Simulation summary

Task: estimate the r2SCAN result for the Lu-Zn compound LuZn₁₂ (#139).
Answer: colour CIELAB (L*) 85, colour CIELAB (a*) -2, colour CIELAB (b*) -5 and colour CIELAB (C*) 5

Task: estimate the r2SCAN result for the La-Mg-Pt-Ga compound LaMg₂PtGa (#107).
Answer: colour CIELAB (L*) 82, colour CIELAB (a*) 2, colour CIELAB (b*) 5 and colour CIELAB (C*) 5

Q: What does r2SCAN give for BaSr5Ag6 (Cmmm)?
A: The colour CIELAB (L*) is 70, the colour CIELAB (a*) is -2, the colour CIELAB (b*) is -11 and the colour CIELAB (C*) is 11.

Task: estimate the r2SCAN result for U2Os2Zn (Immm).
Answer: colour CIELAB (L*) 79, colour CIELAB (a*) 0.00, colour CIELAB (b*) 1 and colour CIELAB (C*) 1

Q: What does r2SCAN give for the calcium palladium silicide Ca₂Pd₅Si₃ (#72)?
A: The colour CIELAB (L*) is 83, the colour CIELAB (a*) is 1, the colour CIELAB (b*) is 12 and the colour CIELAB (C*) is 12.

Q: What does r2SCAN give for the zirconium nickel silicide Zr₂Ni₃Si (#166)?
A: The colour CIELAB (L*) is 78, the colour CIELAB (a*) is 4, the colour CIELAB (b*) is 1 and the colour CIELAB (C*) is 4.

Q: What does r2SCAN give for the Gd-Rh-Cd compound Gd₂Rh₂Cd (#71)?
A: The colour CIELAB (L*) is 75, the colour CIELAB (a*) is 1, the colour CIELAB (b*) is 0.00 and the colour CIELAB (C*) is 1.

Q: What does r2SCAN give for the Sc-Hf-Ag compound ScHf₂Ag (#51)?
A: The colour CIELAB (L*) is 79, the colour CIELAB (a*) is 0.00, the colour CIELAB (b*) is 2 and the colour CIELAB (C*) is 2.

Task: estimate the r2SCAN result for the scandium bismuth phosphide Sc₄BiP₂ (#63).
Answer: colour CIELAB (L*) 70, colour CIELAB (a*) -3, colour CIELAB (b*) 0.00 and colour CIELAB (C*) 3

Task: estimate the r2SCAN result for La₄CNCl₂ (#10).
Answer: colour CIELAB (L*) 52, colour CIELAB (a*) 16, colour CIELAB (b*) 5 and colour CIELAB (C*) 17

Q: What does r2SCAN give for the Pt-Cu-Ga compound Pt₄Cu₃Ga₂ (#12)?
A: The colour CIELAB (L*) is 82, the colour CIELAB (a*) is 1, the colour CIELAB (b*) is 11 and the colour CIELAB (C*) is 11.

Task: estimate the r2SCAN result for the La-Pd-Cd compound La₆Pd₁₃Cd₄ (#229).
Answer: colour CIELAB (L*) 76, colour CIELAB (a*) -3, colour CIELAB (b*) 4 and colour CIELAB (C*) 5

Q: What does r2SCAN give for the Ca-Zr-Al compound CaZrAl₄ (#216)?
A: The colour CIELAB (L*) is 81, the colour CIELAB (a*) is 0.00, the colour CIELAB (b*) is 0.00 and the colour CIELAB (C*) is 0.00.

Task: estimate the r2SCAN result for the Zr-Ru-Al compound ZrRuAl (#62).
Answer: colour CIELAB (L*) 80, colour CIELAB (a*) 0.00, colour CIELAB (b*) -3 and colour CIELAB (C*) 3

Q: What does r2SCAN give for the Rh-Ir-Pt compound Rh₁₂IrPt₃ (#123)?
A: The colour CIELAB (L*) is 92, the colour CIELAB (a*) is 0.00, the colour CIELAB (b*) is 3 and the colour CIELAB (C*) is 3.

Q: What does r2SCAN give for the scandium titanium silicide Sc₂Ti₃Si₄ (#14)?
A: The colour CIELAB (L*) is 74, the colour CIELAB (a*) is 0.00, the colour CIELAB (b*) is 2 and the colour CIELAB (C*) is 2.